Computed values

compound & symmetry & case & functional & remark & result & lab value \\
\hline
Zr$_3$GeO$_8$ & I$\bar{4}$2m, tetragonal & substitutional Re impurity at the Zr site (4-fold site), 8.33% Re-doped & r2SCAN+D3(BJ)-ATM & doubtful: differences from other cells or methods may come from unequal k-meshes, smearings or other settings & maximum atom-resolved spin moment 0.543 μ_B & - \\
Ni$_3$Fe$_4$(11$\bar{2}$0) surface & R3m, rhombohedral & 4.9 Å thick film & DFT-PBEsol & - & theoretical band gap E$_g$ 0.00 eV & - \\
B-V2O5 & C2/c & - & LAK & doubtful: it includes the strain energy of another functional's geometry & formation enthalpy -2.49 eV atom⁻¹ & V2O5 (Pmmn): formation enthalpy = -373 kcal/mol, or -2.31 eV/atom (298 K) \\
SnCu$_2$S$_3$(110) surface & Cmc2$_1$, orthorhombic & 11.4 Å thick film & PBEsol+D3(BJ) & doubtful: it includes the strain energy of another functional's geometry & γ$_{surf}$ 0.84 J m-2 & - \\
Al$_2$Nb$_2$Hf & P4/mbm, tetragonal & - & rVV10 & - & density of electronic states g(E) within roughly 0.4 eV on either side of the Fermi level 0.662 states/eV per atom & - \\
Mo3WS4Se4 & Pm & - & rev-vdW-DF2 & - & formation enthalpy -0.84 eV atom⁻¹ & - \\
IrMgGe(10$\bar{1}$0) surface & P$\bar{6}$2m, hexagonal & 5.7 Å thick film & DFT-PBEsol & - & density of electronic states g(E) within roughly 0.2 eV on either side of the Fermi level 0.641 states/eV per atom & - \\
WNiP$_2$ & P6$_3$/mmc, hexagonal & - & DFT-HSE06 & - & theoretical band gap E$_g$ 0.00 eV & - \\